{"formula": "hexagonal Co", "sg": "P63/mmc, #194", "case": "cleavage fracture on a (0001) plane decorated with Ru_Co substitutional defects, 1 Ru per 4 primitive in-plane unit cells (planar density 4.78 × 10¹⁴ cm⁻²), electrically neutral cell, fracture plane between layers initially 1.98 Å apart", "xc": "r²SCAN on rescaled PBEsol geometries", "remark": "the same calculation in PBEsol missed its lab check", "relaxed ΔW_sep per Ru atom (bulk-to-surface E_seg, negative if embrittling) [eV]": -0.09, "relative change in relaxed W_sep vs. the pure crystal [%]": -1.6}
{"formula": "an isolated pair of neutral B and C atoms", "case": "lowest electronic state found, relative to the separate atoms", "xc": "scalar-relativistic Hartree-Fock", "remark": "not checked against measurements", "two-body interaction energy at 0.05 Å separation [eV]": 6371.5, "two-body interaction energy at 0.07 Å separation [eV]": 4102.8, "two-body interaction energy at 0.1 Å separation [eV]": 2495.8, "two-body interaction energy at 0.125 Å separation [eV]": 1788.0, "two-body interaction energy at 0.15 Å separation [eV]": 1335.1, "two-body interaction energy at 0.2 Å separation [eV]": 799.3}
{"formula": "a-In–Ga–Zn–O with cation ratio In:Ga:Zn = 5:1:6", "case": "O atom (bonded to 2 In, 1 Ga and 1 Zn; to 1 In, 1 Ga and 2 Zn without the defect; 4.00 Å from the defect) at interstitial H (charge -1; as a hydroxyl; nearest metals Zn at 2.4 Å, Zn at 2.5 Å, Zn at 2.5 Å, Ga at 2.7 Å and In at 2.8 Å)", "xc": "LAK on r²SCAN geometries", "remark": "such values missed their lab check; a learned potential made the glass; it may ionize in a larger cell; metals trap two of the electrons, and in HSE06 such forms are almost never as stable as charge +1; includes a lasting rearrangement of the glass; the sign means little, as η is near 1", "C_Q (e²qQ/h) of ¹⁷O [MHz]": 3.28}
{"formula": "gas-phase reaction B(CF3)Cl2 → BCl2 + CF3", "xc": "ωB97M-V//PBE0-D3(BJ)", "remark": "not checked against measurements", "bond dissociation energy at 298 K (as an enthalpy) [kJ/mol]": 428.8, "ΔGr at 298 K and 1 bar [kJ/mol]": 378, "ΔGr at 500 K and 1 bar [kJ/mol]": 343, "ΔGr at 700 K and 1 bar [kJ/mol]": 309}
{"formula": "a-In–Ga–Zn–O with cation ratio In:Ga:Zn = 1:1:4", "case": "O atom (bonded to 1 Ga and 2 Zn; 2.73 Å from the defect) at an O vacancy holding two H (charge +2; as one H on metal and a hydroxyl; the missing O was bonded to 4 Zn; nearest metals Zn at 2.0 Å, Zn at 2.3 Å, Zn at 2.3 Å, Zn at 2.3 Å and Zn at 3.5 Å)", "xc": "HSE06 on r²SCAN geometries", "remark": "such values missed their lab check; a learned potential made the glass", "C_Q (e²qQ/h) of ¹⁷O [MHz]": 4.91}
{"formula": "amorphous Al2O3 surface with an OH density of 7.2 nm⁻²", "case": "reaction [C5H7O2]* + AlMe2(OiPr) → Me* + [C5H7O2]AlMe(OiPr)* (AlMe2(OiPr) = isopropoxodimethylaluminium) at a full inhibitor layer of acetylacetone (enol) (bound by Hacac + OH* → C5H7O2* + H2O; 3.6 per nm²), lateral cell area: 1.11 nm²", "xc": "r²SCAN+rVV10", "remark": "not checked against measurements; a higher saddle may lie on the way; an unconfirmed saddle; one patch of a glass that a learned potential made; the slab has a lower form", "transition-state energy relative to the separated reactants [eV]": 0.65, "activation barrier from the adsorbed state [eV]": 2.28}
{"formula": "non-crystalline In-Zn oxide of metal composition In:Zn = 1:5", "case": "Zn atom (bonded to 5 O; 3.56 Å from the defect) at an O vacancy holding two H (charge 0; as two H on metals; the missing O was bonded to 1 In and 3 Zn; nearest metals Zn at 2.0 Å, Zn at 2.1 Å, In at 2.4 Å, Zn at 2.6 Å and Zn at 2.6 Å)", "xc": "DFT (r2SCAN)", "remark": "not checked against measurements; a learned potential made the glass; with the core hole its sign may differ", "initial-state contribution to the Zn 1s binding energy shift from the average over Zn atoms in the defect-free film [eV]": -0.49, "initial-state contribution to the Zn 1s binding energy shift, referenced to the same atom with no defect present [eV]": -0.07}
{"formula": "SiCl4 on 1 ML H-capped Si(111) (one H atop each top Si)", "case": "intact molecule, surface coverage 0.87 nm^-2", "xc": "rev-vdW-DF2//r²SCAN+rVV10", "remark": "not checked against measurements", "energy of adsorption, negative when adsorption is favorable [eV]": -0.28}